| compound | system | method | remark | result |
|---|---|---|---|---|
| aqueous cleavage of the Si-P bond of SiH2(OH)-PH2 (a cluster model of phosphorus-doped silicon) by water | associative pathway in pure water, 3 extra explicit H2O | PBE0-D3(BJ)/SMD//B3LYP-D4 | this method missed its lab check; the change with temperature is unreliable | decadic logarithm of the Eyring–Polanyi rate per bond in s⁻¹ at 80 °C in neat water -1.5; decadic logarithm of the Eyring–Polanyi rate per bond in s⁻¹ at 160 °C in neat water -0.2 |
| aqueous oxidation of the Si-Si bond of Si(OSiH3)(SiH3)(OH)-SiH3 (a cluster model of silicon with oxygen) by HO2⁻ | stepwise oxidation mechanism, 3 additional explicit waters, etchant concentration 1 mol/L | PBE0-D3(BJ)/SMD//B3LYP-D4 | this method missed its lab check; the change with temperature is unreliable | log₁₀(k_TST/s⁻¹) per bond (80 °C, [etchant] = 1 M) 7.1 |
| Si-Si bond-breaking attack of HF2⁻(aq) on the Si(SiH3)2(OH)-SiH3 cluster model of silicon | 4 added explicit waters, c(etchant) = 1 mol/L, along the associative path | LC-ωPBE-D3(BJ)/SMD//B3LYP-D4 | this method missed its lab check; the change with temperature is unreliable | log₁₀(k_TST/s⁻¹) per bond (80 °C, [etchant] = 1 M) -2.3 |
| the aqueous cleavage of the Si-Br bond of SiH3-Br by water (helped by HF) | 3 further explicit waters, etchant at 1 mol/L, associative path | DLPNO-CCSD(T)/CBS//B3LYP-D4 plus ωB97M-V/SMD solvation | this method missed its lab check; the change with temperature is unreliable; rough, as its top isn't a saddle | log₁₀(k_TST/s⁻¹) per bond (80 °C, [etchant] = 1 M) 6.9 |
| aqueous cleavage of the Si-Si bond of Si(SiH3)(NH2)(OH)-SiH3 (a cluster model of silicon with nitrogen) by water | associative pathway in pure water, 3 extra explicit H2O | DLPNO-CCSD(T)/CBS//B3LYP-D4 plus ωB97M-V/SMD solvation | this method missed its lab check; the change with temperature is unreliable | decadic logarithm of the Eyring–Polanyi rate per bond in s⁻¹ at 80 °C in neat water -0.9; decadic logarithm of the Eyring–Polanyi rate per bond in s⁻¹ at 160 °C in neat water 0.0 |
| Ge-N bond-breaking reaction in wet etching of an oxidized germanium nitride surface (modeled as the cluster Ge(OH)3-NH2) by aqueous HCl | 1 M pre-complexed etchant, +3 explicit H2O, associative route | ωB97M-V/C-PCM//B3LYP-D4 | this method missed its lab check; the change with temperature is unreliable | log10 of the Eyring rate constant per bond (s⁻¹) at 80 °C and 1 M preassociated etchant 7.7 |
| cleavage of the Si-N bond in SiF3-N(SiH3)2 (Si3N4 cluster model) by aqueous HF in the presence of HCl | 1 M pre-complexed etchant, +3 explicit H2O, associative route | r2SCAN-D4/SMD//B3LYP-D4 | this method missed its lab check; the change with temperature is unreliable; ωB97M-V's Si-N barriers are far below those from measured etch rates | log10 of the Eyring rate constant per bond (s⁻¹) at 80 °C and 1 M preassociated etchant 5.2 |
| Si-Ge bond breaking by HF2⁻(aq) in SiGe modeled as a Si(GeH3)(OH)2-GeH3 cluster | no further explicit waters, etchant at 1 mol/L, associative path | DLPNO-CCSD(T)/CBS//B3LYP-D4 plus ωB97M-V/SMD solvation | this method missed its lab check; the change with temperature is unreliable; with so few waters the separated reactants lie too high, so the etchant seems too reactive; ωB97M-V's barriers for Ge and SiGe are far above those from measured etch rates | log₁₀(k_TST/s⁻¹) per bond (80 °C, [etchant] = 1 M) 6.4 |
| aqueous oxidation of the Si-Si bond of Si(SiH3)(CH3)(OH)-SiH3 (a cluster model of silicon with carbon) by HO2⁻ | stepwise oxidation mechanism, 3 additional explicit waters, etchant concentration 1 mol/L | LC-ωPBE-D3(BJ)/SMD//B3LYP-D4 | this method missed its lab check; the change with temperature is unreliable | log₁₀(k_TST/s⁻¹) per bond (80 °C, [etchant] = 1 M) 4.2 |
| aqueous-phase reaction of HF2⁻ with GeH2(OH)-GeH3 (Ge cluster model) that breaks the Ge-Ge bond | direct mechanism with no adduct intermediate, 3 additional explicit waters, etchant concentration 1 mol/L | LC-ωPBE-D3(BJ)/SMD//B3LYP-D4 | this method missed its lab check; the change with temperature is unreliable; the vibrations don't confirm a saddle; ωB97M-V's barriers for Ge and SiGe are far above those from measured etch rates | log₁₀(k_TST/s⁻¹) per bond (80 °C, [etchant] = 1 M) -10.1 |
| Si–Ge bond oxidation in SiH2(OH)-GeH3 (SiGe model cluster) by aqueous HO2⁻ | stepwise oxidation mechanism, 3 additional explicit waters, etchant concentration 1 mol/L | r2SCAN-D4/SMD//B3LYP-D4 | this method missed its lab check; the change with temperature is unreliable; ωB97M-V's barriers for Ge and SiGe are far above those from measured etch rates | log₁₀(k_TST/s⁻¹) per bond (80 °C, [etchant] = 1 M) 7.2 |
| aqueous cleavage of the Si-O bond of SiF3-OAs(OH)2 (a cluster model of arsenic-doped oxide) by water | associative pathway in pure water, 3 extra explicit H2O | ωB97M-V/C-PCM//B3LYP-D4 | this method missed its lab check; the change with temperature is unreliable | decadic logarithm of the Eyring–Polanyi rate per bond in s⁻¹ at 80 °C in neat water 7.1; decadic logarithm of the Eyring–Polanyi rate per bond in s⁻¹ at 160 °C in neat water 6.5 |